First-principles data

With PBEsol, we obtain for the band of the torsion of OH bonded to Hf (one mode per cell) at the reacting site after the step Hf-O-H* + HfCl4 → Hf-O-HfCl3* + HCl (earlier: HfCl4 binds at O-H and loses Cl as HCl, then H2O replaces the grafted group's Cl with OH, releasing HCl (three times)) on α-cristobalite SiO2(101) slab bearing 4.9 single silanols (≡Si-OH) per square nanometer of surface (1.6 nm² surface cell) (remark: not checked against measurements; the product may have lower forms; less sure, as it couples to atoms that were held) an infrared intensity I⊥ (per cell, field perpendicular to the surface plane) of 8.7 km/mol. With rev-vdW-DF2, we obtain for the band of the rock of CH3 bonded to Si (the highest in wavenumber of 3 such; 3 modes per cell) at the reacting site after the step Si-H* + SiMe3(NMe2) → Si-SiMe3* + HNMe2 on Si(100)-(2×1), with one H on each dimer atom (1.2 nm² cell) (remark: not checked against measurements; the product may have lower forms) an infrared intensity I⊥ (per cell, field perpendicular to the surface plane) of 65 km/mol. Calculations on the band of the Ge-O stretch of O bonded to Ge and Hf (mixed with the Hf-O stretch of O bonded to Ge and Hf; one mode per cell) at the reacting site after the step O-H* + HfCl4 → O-HfCl3* + HCl on (OH + H)/Ge(100)-(2×1) with one pair on every dimer and all pairs oriented alike along the row (1.3 nm² surface cell) with PBEsol (remark: not checked against measurements; the product may have lower forms) yield an infrared intensity I⊥ (per cell, field perpendicular to the surface plane) of 1.7 km/mol. Calculations on the band of the antisymmetric Si-N stretch of N bonded to Hf and two Si (one mode per cell) at the reacting site after the step N-H* + Hf(OMe)4 → N-Hf(OMe)3* + MeOH on β-Si3N4(0001) with 6.0 NH2 and 6.0 NH per nm² (1.5 nm² cell) with PBEsol (remark: not checked against measurements; the product may have lower forms) yield an infrared intensity I⊥ (per cell, field perpendicular to the surface plane) of 38 km/mol. With r²SCAN+rVV10, we obtain for the band of the O-H stretch of hydrogen-bonded OH bonded to two Hf (the lower in wavenumber of 2 such; one mode per cell) at the reacting site after the step O-H* + HfI4 → O-HfI3* + HI on hydroxylated monoclinic HfO2(-111), with 2.3 terminal OH and 2.3 bridging OH per nm² (1.3 nm² cell) (remark: not checked against measurements; the product may have lower forms) an infrared intensity I⊥ (per cell, field perpendicular to the surface plane) of 31 km/mol.